compound; symmetry; system; method; remark; result
cubic Au1 Ga1 Li2; F-43m, No. 216; -; MS2; -; "density of states within about 0.2 eV of the Fermi level 0.289 states/eV per atom; mean Fermi velocity 10.63 10⁵ m/s"
orthorhombic Ga1 P2 Sb1; Pmmn, No. 59; -; LDA; doubtful; density of states within about 0.2 eV of the Fermi level 0.340 states/eV per atom
Fe2Ni3Ag3; P4mm; -; PBE; -; "density of states within about 0.2 eV of the Fermi level 1.196 states/eV per atom; largest spin moment on one atom 3.024 μB"
Cu1 O2 Sn1; -; atomically thin sheet; PBEsol; -; density of states within about 0.2 eV of the Fermi level 0.241 states/eV per atom
fcc Cu; -; under 6 GPa pressure; LDA; -; "density of states within about 0.2 eV of the Fermi level 0.283 states/eV per atom; mean Fermi velocity 11.20 10⁵ m/s"
Nb1 Se4 W1; -; atomically thin sheet, strained +1% along both in-plane axes; GFN1-xTB (tight binding); -; "density of states within about 0.2 eV of the Fermi level 0.712 states/eV per atom; energy relative to the unstrained cell 1.715 meV/atom; mean in-plane stress, positive in tension 0.803 N/m"
orthorhombic Nb1 O6 Pb2 Ti1; Pmm2, No. 25; -; MS2; -; density of states within about 0.2 eV of the Fermi level 0.266 states/eV per atom
A15 V3Pb; Pm-3n, No. 223; -; PBEsol; -; density of states within about 0.2 eV of the Fermi level 1.522 states/eV per atom
hexagonal Al1 In1 Se3; P6_3/mmc, No. 194; -; PBE; doubtful; density of states within about 0.2 eV of the Fermi level 0.013 states/eV per atom
rhombohedral P3 Sn4; R-3m, No. 166; ε_[11-20] = +0.75%, uniaxial; rev-vdW-DF2; -; "density of states within about 0.2 eV of the Fermi level 0.315 states/eV per atom; energy relative to the unstrained cell 0.391 meV/atom; uniaxial stress, positive in tension 0.617 GPa"
Ag3Sb; Pmmn; +2% biaxial strain in the (010) plane; LDA; -; density of states within about 0.2 eV of the Fermi level 0.234 states/eV per atom
tetragonal Ni1 Ru1 Ti2; P4/mmm, No. 123; -; RPBE; -; "density of states within about 0.2 eV of the Fermi level 1.056 states/eV per atom; mean Fermi velocity 2.808 10⁵ m/s"
tetragonal Al1 La2 O6 Ru1; P4/mmm, No. 123; -; PBEsol; -; "density of states within about 0.2 eV of the Fermi level 0.339 states/eV per atom; spin polarisation near the Fermi level -10.49 %; largest spin moment on one atom 0.209 μB"
hexagonal Ag1 In1; P-6m2, No. 187; +2% isotropic strain within the (11-20) plane; PBEsol; -; "density of states within about 0.2 eV of the Fermi level 0.276 states/eV per atom; mean Fermi velocity 11.82 10⁵ m/s; mean in-plane stress, positive in tension 0.569 GPa"
fluorite-type NiSi2; -; ε_[001] = +2.4%, uniaxial; LAK; -; "density of states within about 0.2 eV of the Fermi level 0.271 states/eV per atom; mean Fermi velocity 6.637 10⁵ m/s; energy relative to the unstrained cell 2.069 meV/atom; uniaxial stress, positive in tension 1.919 GPa"
AgCu3InBi; P-6m2; -; PBE; -; density of states within about 0.2 eV of the Fermi level 0.333 states/eV per atom